With r2SCAN meta-GGA, we obtain for Mg1 Pd3 Sc2 (space group P4/mmm) an enthalpy of formation of -0.88 eV atom⁻¹. Calculations on Al1 Br6 Cs2 Na1 (space group Fm-3m) with r2SCAN meta-GGA yield an enthalpy of formation of -1.83 eV atom⁻¹. Calculations on Cu1 Ga1 S1 Te1 (space group Cc) with DFT (PBEsol) yield an enthalpy of formation of -0.40 eV atom⁻¹. Calculations on Pt2Pd2In (space group Immm) with r²SCAN+D3(BJ) yield an enthalpy of formation of -0.30 eV atom⁻¹. Calculations on Bi1 Cl6 Hg1 Rb1 (space group P312) with r2SCAN meta-GGA yield an enthalpy of formation of -1.30 eV atom⁻¹. Calculations on β-molybdenum diboride with DFT-LDA (remark: doubtful: it includes the strain energy of another functional's geometry) yield an enthalpy of formation of -0.48 eV atom⁻¹. Experiment gives MoB2 (phase not stated) a formation enthalpy of -23 kcal/mol (298 K). With DFT (PBEsol), we obtain for F6 Ni1 Rb1 Sb1 (space group P3) an enthalpy of formation of -2.19 eV atom⁻¹. With r2SCAN meta-GGA, we obtain for Cu1 Sn1 Ti1 (space group P6_3mc) an enthalpy of formation of -0.24 eV atom⁻¹. With HSE06 hybrid DFT, we obtain for Ag1 Cd1 O3 S1 V1 (space group P1) an enthalpy of formation of -1.39 eV atom⁻¹. Calculations on Br2 Cl1 Lu1 (space group P1) with rVV10 yield an enthalpy of formation of -2.21 eV atom⁻¹. Calculations on B2 La1 P1 Rh2 (space group I4/mmm) with RPA@r²SCAN yield an enthalpy of formation of -0.62 eV atom⁻¹. With r2SCAN meta-GGA, we obtain for Be1 Cd4 Mg1 S2 Se4 (space group Cm) an enthalpy of formation of -0.90 eV atom⁻¹. With r2SCAN meta-GGA, we obtain for Au1 Co1 Ta1 (space group P6_3/mmc) an enthalpy of formation of 0.08 eV atom⁻¹. With vdW-DF3-opt1, we obtain for Cu4 Ge2 Ti3 (space group P-62m) an enthalpy of formation of -0.39 eV atom⁻¹. With MACE-MPA-0 (machine-learned potential), we obtain for As2 Au2 Cs3 Rb1 (space group Pm) (remark: doubtful: it relaxed to a cell whose proportions differ from the given one's by over 8%) an enthalpy of formation of -0.49 eV atom⁻¹. Calculations on Ba1 Ca1 S4 Sr2 (space group P2/m) with PET-MAD-S 1.6+D3(BJ) (machine-learned potential) yield an enthalpy of formation of -2.54 eV atom⁻¹. With PET-OMat-S (machine-learned potential), we obtain for NbAl3 (niobium trialuminide) (space group P6_3/mmc) an enthalpy of formation of -0.26 eV atom⁻¹. As measured, NbAl3 (I4/mmm) has a formation enthalpy of -28.4 kcal/mol (298 K). With TM, we obtain for HfTiS2Se2 (space group C2/m) (remark: doubtful: it includes the strain energy of another functional's geometry) an enthalpy of formation of -1.41 eV atom⁻¹. Calculations on Al1 As1 S1 Zn1 (space group R3m) with r2SCAN meta-GGA yield an enthalpy of formation of -0.81 eV atom⁻¹. Calculations on Al1 B4 N5 (space group I-4m2) with DFT-LDA (remark: doubtful: it includes the strain energy of another functional's geometry) yield an enthalpy of formation of -1.48 eV atom⁻¹. With WC, we obtain for Ca1 Li1 S3 Sc1 (space group C2/m) (remark: doubtful: it includes the strain energy of another functional's geometry) an enthalpy of formation of -2.04 eV atom⁻¹. With r2SCAN meta-GGA, we obtain for Zn2SnGeP4 (space group I-4) an enthalpy of formation of -0.27 eV atom⁻¹. Calculations on Mo3 Ta4 W2 (space group P-3m1) with HSE06 hybrid DFT (remark: doubtful: it includes the strain energy of another functional's geometry) yield an enthalpy of formation of -0.16 eV atom⁻¹. Calculations on Ge2 Nb1 W2 Zr1 (space group P4mm) with DFT-LDA yield an enthalpy of formation of -0.34 eV atom⁻¹. Calculations on P1 Pt5 Sn1 (space group P4/mmm) with SCAN yield an enthalpy of formation of -0.42 eV atom⁻¹. With DFT (PBEsol), we obtain for Co2 Ge2 Ni1 (space group R3m) an enthalpy of formation of -0.15 eV atom⁻¹. Calculations on Ca1 H1 In1 Sn1 (space group P3m1) with rSCAN yield an enthalpy of formation of -0.36 eV atom⁻¹. Calculations on Pt1 S4 Se2 Zr2 (space group P3m1) with rVV10 yield an enthalpy of formation of -1.20 eV atom⁻¹. With DFT (PBEsol), we obtain for Ag2 Au2 La1 (space group I4/mmm) an enthalpy of formation of -0.41 eV atom⁻¹. Calculations on Bi1 Ga1 Ge2 Te5 (space group Cm) with DFT (PBEsol) yield an enthalpy of formation of -0.09 eV atom⁻¹. With DFT (PBEsol), we obtain for Al1 As1 Ga2 In1 Sb3 (space group P1) an enthalpy of formation of -0.14 eV atom⁻¹. With HSE06 hybrid DFT, we obtain for CoPS (cobalt phosphosulphide) (space group Pmn2_1) an enthalpy of formation of -0.62 eV atom⁻¹.